Calculated properties

r2SCAN+SOC run on monoclinic TiSnPtS6 (space group Cm, no. 8), isolated sheet, 2 layers (remark: doubtful) finished: conduction band minimum below the vacuum level = 5.31 eV
DFT-r2SCAN run on Y4SnTe4 (space group C2/m), (010) surface, 8.6 Å film finished: ionization energy = 4.27 eV
DFT-PBEsol run on hexagonal Zr6VSb2 (space group P-62m, no. 189) finished: K0 = 116 GPa
EV93 run on trigonal Fe5Si (space group P-3m1, no. 164), (10-10) slab, 13.6 Å film finished: density of states within about 0.2 eV of the Fermi energy = 0.783 states/eV per atom, near-EF spin polarization = -29.12 %, maximum local spin moment = 2.708 μ_B
DFT-r2SCAN run on KRuO4 (space group I41/a), (001) surface, 12.6 Å film finished: surface energy per unit area = 0.19 J m⁻²
DFT (LDA) run on orthorhombic Ga2STe2 (space group Imm2, no. 44), (100) slab, 10.3 Å film finished: ionization energy = 5.41 eV
DFT-PBEsol run on YRh4Ga2Al (space group R-3m), neutral Rh vacancy (14-fold site), 32-atom cell finished: density of states within about 0.4 eV of the Fermi energy = 0.337 states/eV per atom
DFT-PBEsol run on V6SnGe (space group Pm-3), Ga substituting for Sn, 1 in 4 finished: substitution energy E_sub = -0.45 eV